Calculated properties

trigonal SrGaGeH [P3m1] by PET-OMat-S+D3(BJ) (machine-learned potential) → E$_{form}$ -0.54 eV atom⁻¹
rhombohedral Mg$_4$OSe$_3$ [R3m] by MACE-MPA-0 (machine-learned potential) → E$_{form}$ -1.41 eV atom⁻¹
hexagonal NiCu [P$\bar{6}$m2] by DFT-r2SCAN (remark: doubtful) → density of electronic states g(E) within roughly 0.2 eV on either side of the Fermi level 0.737 states/eV per atom, spin polarisation in the vicinity of the Fermi level -41.04 %, largest local spin magnetic moment μ$_{spin}$ 0.274 μ_B
Li2CaSi [P4/mmm], P4/mmm order with 67% unlike pairs by DFT-PBEsol (remark: doubtful: it includes the strain energy of another functional's geometry) → E − E(Fm$\bar{3}$m ordering) 264.2 meV/atom